potassium telluride K2Te5 (space group C2/m), neutral interstitial Cu, supercell size: 28 atoms, chemical potential limit: K-rich
functional: DFT (LDA)
remark: doubtful: it includes the strain energy of another functional's geometry
defect formation energy: 0.2 eV

ordered Hf0.5Zr0.5GeO4 (space group Pm), neutral Zr antisite on the Hf site, 48 atoms per supercell, pure elements as reference
functional: PET-OMat-S (machine-learned potential)
defect formation energy: 0.5 eV

Pt-Cu compound PtCu6 (space group I4/mmm), neutral Pt vacancy defect, supercell size: 35 atoms, chemical potential limit: Pt-rich
functional: DFT-PBEsol
defect formation energy: 1.6 eV

HgZn2SSe2 (space group Pm), neutral O interstitial, 24-atom cell, from the pure elements
functional: hybrid DFT (HSE06)
remark: doubtful: it includes the strain energy of another functional's geometry
defect formation energy: 0.4 eV

Ba-Ca-Ga compound Ba3CaGa3 (space group P6_3/mmc), neutral Ga interstitial, 42 atoms per supercell, pure elements as reference
functional: r2SCAN+SOC
remark: doubtful: it includes the strain energy of another functional's geometry
defect formation energy: 0.4 eV

Mg-In-Bi compound MgInBi (space group F-43m), neutral In antisite on the Mg site, 24 atoms per supercell, pure elements as reference
functional: DFT (LDA)
remark: doubtful: it includes the strain energy of another functional's geometry
defect formation energy: 0.6 eV

WAs2 (space group C2/m), neutral K interstitial, 36-atom cell, As-rich
functional: SevenNet-l3i5 (machine-learned potential)
defect formation energy: 5.7 eV

Al3Ga3N5P (space group Cm), neutral Al antisite on the Ga site (site 1 of 3), 36 atoms per supercell, pure elements as reference
functional: DFT (r2SCAN)
defect formation energy: -1.5 eV